First-principles data

TiN(100) (clean surface), reaction [C6H6N]* + ZrCl4 → Cl* + [C6H6N]ZrCl3 at a full inhibitor layer of aniline (bound by aniline → C6H6N* + ½ H2; 4.5 per nm²), 1.78 nm² cell
functional: rev-vdW-DF2//r2SCAN+rVV10
remark: not checked against measurements; in the adsorbed product the ligand only bridges to the surface
reaction energy with the products still adsorbed, referenced to the separated reactants: 0.79 eV

(2×1)-O/Mo(110) with 1/2 ML of O at 3-fold sites, reaction Hf(NMe2)4 → HfC6H18N3* + C2H6N* (Hf(NMe2)4 = tetrakis(dimethylamido)hafnium) at a full inhibitor layer of aniline (bound by aniline → C6H6N* + ½ H2; 3.9 per nm²), 1.82 nm² cell, gas at 10 Pa
functional: transition-state theory on r2SCAN+rVV10
remark: not checked against measurements; from a constrained structure, not a true saddle; the inhibitors move aside, over an unknown barrier; with estimated vibrations
log₁₀ of the Arrhenius prefactor for the surface reaction starting from the adsorbed state, in s⁻¹, at 250 °C: 7.8
base-10 logarithm of the unimolecular rate constant from the adsorbed state in s⁻¹ at 250 °C: -33.0

amorphous MoO3 with 4.1 OH per nm² (a model of molybdenum's native oxide), carrying the product of Ru(dmbd)(CO)3 → Ru(dmbd)(CO)2* + CO, reaction Ru(dmbd)(CO)2* + H2 → RuH(CO)2(dmbd·H)*, 1.46 nm² cell
functional: r2SCAN+rVV10
remark: not checked against measurements; from a constrained structure, not a true saddle; its electronic state is in doubt; one patch of a glass that a learned potential made; the precursor's own reaction is doubtful
E<sub>TS</sub> − E<sub>IS</sub>, with the adsorbed state as initial state (IS): 0.76 eV
TS energy relative to separated reactants: 0.62 eV

amorphous HfO<sub>2</sub> slab terminated by 6.7 F per nm², reaction [C2H6N]* + MoO2Cl2 → Cl* + [C2H6N]MoO2Cl at a full inhibitor layer of (dimethylamino)trimethylsilane (bound by SiMe3(NMe2) + F* → C2H6N* + SiC3H9F; 2.5 per nm²), less one molecule per cell,, 1.19 nm² cell, gas at 10 Pa
functional: transition-state theory on optB88-vdW//r2SCAN+rVV10
remark: not checked against measurements; one patch of a glass that a learned potential made; other bonds change too; the slab has a lower form; with estimated vibrations
log10 of the net rate per site in s⁻¹ at 250 °C, ignoring competing reactions: -10.7
log10 of the net rate per site in s⁻¹ at 400 °C, ignoring competing reactions: -8.5
log10 of the net rate per site in s⁻¹ at 550 °C, ignoring competing reactions: -7.1

bare tungsten(110), reaction Si(OH)(OtBu)3 → Si(OH)(OtBu)2* + OtBu* (Si(OH)(OtBu)3 = tris(tert-butoxy)(hydroxy)silane) at a full inhibitor layer of butanethiol (bound by BuSH → C4H9S* + ½ H2; 6.1 per nm²), less one molecule per cell,, 1.48 nm² cell
functional: optB88-vdW//r2SCAN+rVV10
remark: not checked against measurements; a surface atom is drawn up, over an unknown barrier; from a constrained structure, not a true saddle; the reference layer relaxed to a lower form
TS energy relative to separated reactants: 6.16 eV
E<sub>TS</sub> − E<sub>IS</sub>, with the adsorbed state as initial state (IS): 7.17 eV
ΔE<sub>TS</sub>, inhibited minus uninhibited surface, each at its best site: 7.71 eV

methylated amorphous SiO2 (a model of SiOCH), with 2.8 Si-CH3 and 1.4 OH per nm², reaction O-H* + Si(OH)(OtBu)3 → O-Si(OH)(OtBu)2* + tBuOH (Si(OH)(OtBu)3 = tris(tert-butoxy)(hydroxy)silane) at a full inhibitor layer of (dimethylamino)trimethylsilane (bound by SiMe3(NMe2) + H* → SiC3H9* + C2H7N; 0.7 per nm²), 1.45 nm² cell
functional: r2SCAN+rVV10
remark: one patch of a glass that a learned potential made; the slab may have a lower form
TS H···O distance, shorter reacting contact: 1.02 angstrom
d<sub>long</sub>(H-O) of the reacting pairs at the TS: 1.50 angstrom
TS Si···O distance, shorter reacting contact: 1.80 angstrom
d<sub>long</sub>(Si-O) of the reacting pairs at the TS: 2.07 angstrom

hydroxylated (0001) surface of wurtzite ZnO with 5.6 bridging OH groups per nm², reaction O-[C3H9Si]* + Hf(NMe2)4 → O-Hf(NMe2)3* + [C3H9Si]NMe2 (Hf(NMe2)4 = tetrakis(dimethylamido)hafnium) at a full inhibitor layer of (dimethylamino)trimethylsilane (bound by SiMe3(NMe2) + H* → SiC3H9* + C2H7N; 2.8 per nm²), 1.44 nm² cell
functional: optB88-vdW//r2SCAN+rVV10
remark: not checked against measurements; the polar slab has an unscreened field
reaction energy with the products still adsorbed, referenced to the separated reactants: 1.57 eV

O-precovered Ru(0001) (θ = 0.25 ML, hcp hollows, 2×2 structure), reaction Ru(tmm)(CO)3 → Ru(tmm)(CO)2* + CO* (Ru(tmm)(CO)3 = tricarbonyl(trimethylenemethane)ruthenium) at a full inhibitor layer of (dimethylamino)trimethylsilane (bound by SiMe3(NMe2) → SiC3H9* + C2H6N*; 1.1 per nm²), 1.76 nm² cell, gas at 10 Pa
functional: transition-state theory on rev-vdW-DF2//r2SCAN+rVV10
remark: not checked against measurements; a higher saddle may lie on the way; from a constrained structure, not a true saddle; the inhibitors move aside, over an unknown barrier; with estimated vibrations
base-10 logarithm of the unimolecular rate constant from the adsorbed state in s⁻¹ at 250 °C: 8.2